First-principles data

compound  symmetry  case  theory  remark  result
Ga7AlAs8  F-43m  Be on Al's site, an ordered alloy  HSE06 hybrid DFT  not checked against measurements  highest stable charge 0.00 e; lowest stable charge -1 e
ordered Mg₀.₅Zn₀.₅Se  P4̄m2  As interstitial, alloy with ordered site occupancies  DD-RSH-CAM  a lower state may be missing; the guest may have taken a host atom's site; this method missed its lab check  highest stable charge 3 e
ordered In₀.₂₅Al₀.₇₅P  P4̄3m  I substituting for P, alloy with ordered site occupancies  r²SCAN with HSE06 band edges  a further charge may be stable  highest stable charge 2 e; lowest stable charge 0.00 e
rhombohedral Bi2Te3  R-3m  interstitial P  r²SCAN+rVV10 with HSE06 band edges  a lower state may be missing; a further charge may be stable; this method missed its lab check  highest stable charge 3 e; lowest stable charge -1 e
CN₄Si₂  Aea2  vanadium substituting for C  HSE06 hybrid DFT  this method missed its lab check  highest stable charge 1 e
2H-Se₂W  -  Mo interstitial  DD-RSH-CAM  a lower state may be missing; a charge may not be stable; this method missed its lab check  highest stable charge 3 e; lowest stable charge -1 e
ordered Mg₀.₂₅Zn₀.₇₅Se  P4̄3m  Ir substituting for Mg, alloy with ordered site occupancies  HSE06 hybrid DFT  a charge may not be stable  highest stable charge 2 e
ordered AlSb₀.₅As₀.₅  P4̄m2  P interstitial, alloy with ordered site occupancies  r²SCAN+rVV10 with HSE06 band edges  a lower state may be missing  highest stable charge 1 e; lowest stable charge -1 e
ordered Mg₀.₁₂₅Zn₀.₈₇₅Se  F4̄3m  Au substituting for Zn, alloy with ordered site occupancy, 4b crystallographic site with 4 adjacent selenium atoms, 2.47 Å away on average  DD-RSH-CAM  a charge may not be stable; this method missed its lab check  highest stable charge 1 e; lowest stable charge -1 e